Calculated properties

Compound & Symmetry & System & Theory & Cell volume per atom [Å3/atom] \\
\hline
TaTi2C & P63/mmc & external pressure of 20 GPa & HSE03 & 13 \\
bismuth disulfide & C2/m & - & r²SCAN+D3(BJ) & 24 \\
Al2Hg2FeMn3 & Fmmm & - & optPBE-vdW & 15 \\
SnNa2H5F & I4mm & - & DFT-LDA & 11 \\